First-principles data

Calculations on one triplet O2 molecule in a-Sc₂O₃ (diffusion bottleneck in a single cell, its center 1.57 Å from the closest atom of the guest-free glass, closest contact d(O–Sc) = 2.22 Å) with rev-vdW-DF2 on r²SCAN+rVV10 geometries (remark: not checked against measurements; a learned potential made the glass; bonds of the glass change; the search can miss sites where the gas takes an electron or reacts; for the intact gas, which may also react with the glass; what the saddle joins is unconfirmed; the gas is partly an ion, which semilocal DFT favours; some of the gas's spin passes to the glass; a lower path may be missing; the top is approximate, as no saddle converged) yield a permeation barrier (highest point on the lowest-barrier path through the glass, relative to the free gas) of 3.33 eV and an activation energy for diffusion, from the most stable site to the top of the easiest path through the glass of 1.57 eV.
Calculations on one Ne atom in a-TiSi₂O₆ (at one cell's bottleneck, in a ring of 3 Ti, 4 Si and 7 O atoms, centred 2.04 Å from the nearest atom of the undisturbed glass, closest contact Ne to O 2.32 Å) with rev-vdW-DF2 on r²SCAN+rVV10 geometries (remark: not checked against measurements; a learned potential made the glass) yield a permeation barrier (highest point on the lowest-barrier path through the glass, relative to the free gas) of 0.49 eV and an activation energy for diffusion, from the most stable site to the top of the easiest path through the glass of 0.60 eV.
With r²SCAN+rVV10, we obtain for one Ar atom in amorphous Zr2Al2O7 (at one cell's bottleneck, in a ring of 1 Al, 4 Zr and 5 O atoms, centred 1.73 Å from the nearest atom of the undisturbed glass, closest contact Ar to O 2.38 Å) (remark: not checked against measurements; a learned potential made the glass; bonds of the glass change; a lower path may be missing) a permeation barrier (highest point on the lowest-barrier path through the glass, relative to the free gas) of 5.23 eV, an activation energy for diffusion, from the most stable site to the top of the easiest path through the glass of 3.94 eV and a zero-point vibrational energy correction to the permeation barrier height of 0.04 eV.
With r²SCAN+rVV10, we obtain for one triplet O2 molecule in a-GeO₂ (at one cell's bottleneck, in a ring of 8 Ge and 8 O atoms, centred 1.44 Å from the nearest atom of the undisturbed glass, closest contact O to O 2.57 Å) (remark: not checked against measurements; a learned potential made the glass; bonds of the glass change; the search can miss sites where the gas takes an electron or reacts; the barrier is only a lower bound for its path) a permeation barrier (highest point on the lowest-barrier path through the glass, relative to the free gas) of 1.00 eV, an activation energy for diffusion, from the most stable site to the top of the easiest path through the glass of 1.35 eV and a zero-point vibrational energy correction to the permeation barrier height of 0.05 eV.
Calculations on one Ne atom in a-MgSiO₃ (at one cell's bottleneck, in a ring of 4 Mg, 1 Si and 5 O atoms, centred 2.02 Å from the nearest atom of the undisturbed glass, closest contact Ne to Mg 2.27 Å) with PBE0-D3(BJ) on r²SCAN+rVV10 geometries (remark: not checked against measurements; a learned potential made the glass; bonds of the glass change; counted from a lower form of the glass) yield a permeation barrier (highest point on the lowest-barrier path through the glass, relative to the free gas) of 1.45 eV and an activation energy for diffusion, from the most stable site to the top of the easiest path through the glass of 1.50 eV.
With rev-vdW-DF2 on r²SCAN+rVV10 geometries, we obtain for one CH4 molecule in amorphous GeS2 (at one cell's bottleneck, centred 2.28 Å from the nearest atom of the undisturbed glass, closest contact H to S 2.67 Å) (remark: not checked against measurements; a learned potential made the glass; what the saddle joins is unconfirmed; the barrier is only a lower bound for its path; one of the path's saddles is unconfirmed, so the barrier may be too low) a permeation barrier (highest point on the lowest-barrier path through the glass, relative to the free gas) of 0.72 eV and an activation energy for diffusion, from the most stable site to the top of the easiest path through the glass of 1.01 eV.
Calculations on one Ar atom in Si-rich a-SiN:H with 13 at.% H (Si₅₂N₅₆H₁₆ model) (at one cell's bottleneck, in a ring of 8 Si and 5 N atoms, centred 1.39 Å from the nearest atom of the undisturbed glass, closest contact Ar to H 2.13 Å) with r²SCAN on r²SCAN+rVV10 geometries (remark: not checked against measurements; the glass is a bond-switching model) yield a permeation barrier (highest point on the lowest-barrier path through the glass, relative to the free gas) of 3.59 eV and an activation energy for diffusion, from the most stable site to the top of the easiest path through the glass of 3.34 eV.
Calculations on one Ar atom in a-Ga₂O₃ (diffusion bottleneck in a single cell, its center 1.81 Å from the closest atom of the guest-free glass, closest contact d(Ar–O) = 2.50 Å) with PBE0-D3(BJ) on r²SCAN+rVV10 geometries (remark: not checked against measurements; a learned potential made the glass; bonds of the glass change; what the saddle joins is unconfirmed; a lower path may be missing; the top is approximate, as no saddle converged) yield a permeation barrier (highest point on the lowest-barrier path through the glass, relative to the free gas) of 5.01 eV and an activation energy for diffusion, from the most stable site to the top of the easiest path through the glass of 3.92 eV.
Calculations on one H2 molecule in amorphous La2Si2O7 (at one cell's bottleneck, in a ring of 3 La, 1 Si and 4 O atoms, centred 1.73 Å from the nearest atom of the undisturbed glass, closest contact H to O 1.99 Å) with PBE0-D3(BJ) on r²SCAN+rVV10 geometries (remark: not checked against measurements; a learned potential made the glass; bonds of the glass change; a lower path may be missing) yield a permeation barrier (highest point on the lowest-barrier path through the glass, relative to the free gas) of 0.99 eV and an activation energy for diffusion, from the most stable site to the top of the easiest path through the glass of 1.09 eV.
Calculations on one H2 molecule in a-ZrSiO₄ (at one cell's bottleneck, in a ring of 2 Zr, 3 Si and 5 O atoms, centred 1.96 Å from the nearest atom of the undisturbed glass, closest contact H to O 2.12 Å) with r²SCAN on r²SCAN+rVV10 geometries (remark: not checked against measurements; a learned potential made the glass) yield a permeation barrier (highest point on the lowest-barrier path through the glass, relative to the free gas) of 0.94 eV and an activation energy for diffusion, from the most stable site to the top of the easiest path through the glass of 0.91 eV.
Calculations on one Ar atom in a-InGaZnO₄ (diffusion bottleneck in a single cell, its center 1.95 Å from the closest atom of the guest-free glass, closest contact d(Ar–O) = 2.51 Å) with PBE0-D3(BJ) on r²SCAN+rVV10 geometries (remark: not checked against measurements; a learned potential made the glass; bonds of the glass change; the gas only turns or shifts at the saddle; the barrier is only a lower bound for its path; a lower path may be missing; the top is approximate, as no saddle converged) yield a permeation barrier (highest point on the lowest-barrier path through the glass, relative to the free gas) of 3.81 eV and an activation energy for diffusion, from the most stable site to the top of the easiest path through the glass of 2.40 eV.
Calculations on one NO molecule in non-crystalline SiO₂ of normal mass density from a bond-switching simulation (at the bottleneck of one simulation cell, centered 2.48 Å from the nearest atom of the unperturbed glass, shortest guest–host contact O···O 2.63 Å) with rev-vdW-DF2 on r²SCAN+rVV10 geometries (remark: not checked against measurements; the glass is a bond-switching model; the search can miss sites where the gas takes an electron or reacts) yield a permeation barrier (highest point on the lowest-barrier path through the glass, relative to the free gas) of 0.15 eV and an activation energy for diffusion, from the most stable site to the top of the easiest path through the glass of 0.47 eV.
With r²SCAN+rVV10, we obtain for one Ar atom in a-WO₃ (diffusion bottleneck in a single cell, its center 2.71 Å from the closest atom of the guest-free glass, closest contact d(Ar–O) = 2.97 Å) (remark: not checked against measurements; a learned potential made the glass; its cells are open ones, with large voids; a lower path may be missing; the top is approximate, as no saddle converged) a permeation barrier (highest point on the lowest-barrier path through the glass, relative to the free gas) of -0.12 eV, an activation energy for diffusion, from the most stable site to the top of the easiest path through the glass of 0.16 eV and a zero-point vibrational energy correction to the permeation barrier height of 0.01 eV.
With rev-vdW-DF2 on r²SCAN+rVV10 geometries, we obtain for one Kr atom in a-Y₂Si₂O₇ (remark: not checked against measurements; a learned potential made the glass; in some cells a lower path may be missing, or counted from a lower form of the glass) a median permeation activation energy EP (5 cells, maximum along the most favorable pathway through the glass, measured from the free gas) of 4.52 eV and an overall diffusion barrier along the optimal minimum-energy path (MEP) through the glass, referenced to the lowest-energy site (5-cell median) of 3.51 eV.
With r²SCAN+rVV10, we obtain for one H2 molecule in a-GeSe₂ (at one cell's bottleneck, in a ring of 10 Ge and 10 Se atoms, centred 2.5 Å from the nearest atom of the undisturbed glass, closest contact H to Se 2.54 Å) (remark: not checked against measurements; a learned potential made the glass) a permeation barrier (highest point on the lowest-barrier path through the glass, relative to the free gas) of 0.19 eV, an activation energy for diffusion, from the most stable site to the top of the easiest path through the glass of 0.30 eV and a zero-point vibrational energy correction to the permeation barrier height of 0.08 eV.
Calculations on one triplet O2 molecule in a-Al₃O₃N (diffusion bottleneck in a single cell, its center 1.4 Å from the closest atom of the guest-free glass, closest contact d(O–Al) = 2.03 Å) with r²SCAN+rVV10 (remark: not checked against measurements; a learned potential made the glass; bonds of the glass change; the search can miss sites where the gas takes an electron or reacts; for the intact gas, which may also react with the glass; the gas reacts beyond the saddle; the gas is partly an ion, which semilocal DFT favours; some of the gas's spin passes to the glass) yield a permeation barrier (highest point on the lowest-barrier path through the glass, relative to the free gas) of 4.18 eV and a zero-point vibrational energy correction to the permeation barrier height of 0.05 eV.
Calculations on one NO molecule in a-SiBCN containing 8 at.% H (Si₂₈B₂₄N₅₄C₈H₁₀ cell) with PBE0-D3(BJ) on r²SCAN+rVV10 geometries (remark: not checked against measurements; the glass is a bond-switching model; the search can miss sites where the gas takes an electron or reacts; for the intact gas, which may also react with the glass; may be too low, as a cell with no path isn't counted; in some cells what the saddle joins is unconfirmed, or the barrier is only a lower bound for its path, or the top is approximate, as no saddle converged) yield a median permeation activation energy EP (4 cells, maximum along the most favorable pathway through the glass, measured from the free gas) of 0.85 eV.
Calculations on one triplet O2 molecule in a-CaMgSi₂O₆ (at one cell's bottleneck, in a ring of 2 Ca, 1 Mg, 4 Si and 7 O atoms, centred 2.2 Å from the nearest atom of the undisturbed glass, closest contact O to O 2.40 Å) with r²SCAN on r²SCAN+rVV10 geometries (remark: not checked against measurements; a learned potential made the glass; bonds of the glass change; the search can miss sites where the gas takes an electron or reacts) yield a permeation barrier (highest point on the lowest-barrier path through the glass, relative to the free gas) of 1.52 eV and an activation energy for diffusion, from the most stable site to the top of the easiest path through the glass of 1.60 eV.
With PBE0-D3(BJ) on r²SCAN+rVV10 geometries, we obtain for one triplet O2 molecule in a-SnO₂ (diffusion bottleneck in a single cell, its center 1.37 Å from the closest atom of the guest-free glass, closest contact d(O–Sn) = 2.18 Å) (remark: not checked against measurements; a learned potential made the glass; bonds of the glass change; the search can miss sites where the gas takes an electron or reacts; what the saddle joins is unconfirmed; the barrier is only a lower bound for its path; the gas is partly an ion, which semilocal DFT favours; some of the gas's spin passes to the glass; a lower path may be missing) a permeation barrier (highest point on the lowest-barrier path through the glass, relative to the free gas) of 5.11 eV and an activation energy for diffusion, from the most stable site to the top of the easiest path through the glass of 3.18 eV.
With r²SCAN on r²SCAN+rVV10 geometries, we obtain for one Ar atom in Si₄₄O₆₆ model of amorphous SiOₓ with x = 1.5 (at one cell's bottleneck, in a ring of 7 Si and 5 O atoms, centred 1.96 Å from the nearest atom of the undisturbed glass, closest contact Ar to O 2.54 Å) (remark: not checked against measurements; the glass is a bond-switching model) a permeation barrier (highest point on the lowest-barrier path through the glass, relative to the free gas) of 1.86 eV and an activation energy for diffusion, from the most stable site to the top of the easiest path through the glass of 1.91 eV.
Calculations on one N2 molecule in a-HfAl₂O₅ (at one cell's bottleneck, in a ring of 4 Al, 2 Hf and 6 O atoms, centred 1.58 Å from the nearest atom of the undisturbed glass, closest contact N to O 2.06 Å) with r²SCAN+rVV10 (remark: not checked against measurements; a learned potential made the glass; bonds of the glass change; for the intact gas, which may also react with the glass; the gas is partly an ion, which semilocal DFT favours; one of the path's saddles is unconfirmed, so the barrier may be too low; a lower path may be missing) yield a permeation barrier (highest point on the lowest-barrier path through the glass, relative to the free gas) of 5.50 eV, an activation energy for diffusion, from the most stable site to the top of the easiest path through the glass of 3.72 eV and a zero-point vibrational energy correction to the permeation barrier height of 0.08 eV.
Calculations on one H2O molecule in a-Al₂SiO₅ (at one cell's bottleneck, in a ring of 5 Al, 3 Si and 8 O atoms, centred 1.45 Å from the nearest atom of the undisturbed glass, closest contact H to O 1.65 Å) with PBE0-D3(BJ) on r²SCAN+rVV10 geometries (remark: not checked against measurements; a learned potential made the glass; bonds of the glass change; for the intact gas, which may also react with the glass; one of the path's saddles is unconfirmed, so the barrier may be too low; a lower path may be missing) yield a permeation barrier (highest point on the lowest-barrier path through the glass, relative to the free gas) of 0.89 eV and an activation energy for diffusion, from the most stable site to the top of the easiest path through the glass of 2.03 eV.
Calculations on one NH3 molecule in amorphous SiOₓ with x = 1.75 (modelled as Si40O70) with PBE0-D3(BJ) on r²SCAN+rVV10 geometries (remark: not checked against measurements; the glass is a bond-switching model; in some cells a lower path may be missing) yield a median permeation activation energy EP (5 cells, maximum along the most favorable pathway through the glass, measured from the free gas) of 0.42 eV and an overall diffusion barrier along the optimal minimum-energy path (MEP) through the glass, referenced to the lowest-energy site (5-cell median) of 1.07 eV.